formula, symmetry, system, functional, density of states within about 0.4 eV of the Fermi energy [states/eV per atom]
Ru6ScP4, P-6m2, "point defect V_P (q = 0) (6-fold site), 33-atom simulation cell", HSE12s, 0.351